| formula | symmetry | functional | m_e* [m_0] |
|---|---|---|---|
| YInTe2 | P2/m | r2SCAN+rVV10 | 0.60 |
| NdSmO2Se | P3m1, no. 156 | r2SCAN meta-GGA | 0.63 |
| Zn2CrV3O8 | R-3, no. 148 | r2SCAN+U | 7.90 |
| Li4ThSe4 | C2/m, no. 12 | r2SCAN meta-GGA | 1.30 |
| SrCaZnBi2 | Cmc2_1, no. 36 | r2SCAN+rVV10 | 0.28 |
| ScVCo2Sb2 | Pmn21 | r2SCAN meta-GGA | 1.90 |
| Tl2MoCl6 | I4/mmm, no. 139 | r2SCAN+U+rVV10 | 1.60 |
| C10H9NO4 | P-1, no. 2 | r2SCAN+rVV10 | 11.00 |
| C10H16ClN2S4Sb | P-1, no. 2 | r2SCAN+rVV10 | 2.50 |
| K2BaPbBi2 | Pmc2_1, no. 26 | r2SCAN+rVV10 | 0.47 |
| K2PbP2O7 | P-1, no. 2 | r2SCAN meta-GGA | 1.30 |
| C15H19AgBrN3O | P-1, no. 2 | r2SCAN+rVV10 | 6.60 |
| C16H28N2O4 | P-1, no. 2 | r2SCAN+rVV10 | 40.00 |
| Er2SiAt2 | P-3m1, no. 164 | r2SCAN+rVV10 | 0.31 |
| Cs2Sc2NpS6 | C2/m, no. 12 | r2SCAN+rVV10 | 4.60 |
| MgCr2O6 | C2/m, no. 12 | r2SCAN+U | 6.40 |
| C16H16N2 | P2_1/c, no. 14 | r2SCAN+rVV10 | 5.10 |
| C11H15N5OS2 | P-1, no. 2 | r2SCAN+rVV10 | 24.00 |
| Cs4Rb3KH8 | R-3m | r2SCAN+rVV10 | 0.51 |
| NaInSi2O6 pyroxene | - | r2SCAN meta-GGA | 0.45 |
| CdClF | R-3m, no. 166 | r2SCAN+rVV10 | 0.41 |
| Na2TbTmSe4 | P2/m, no. 10 | r2SCAN+rVV10 | 0.52 |
| TlCrSnBr6 | P312, no. 149 | r2SCAN+U+rVV10 | 3.40 |
| Ba2Tb2Mn4O11 | Ibam, no. 72 | r2SCAN+U | 1.50 |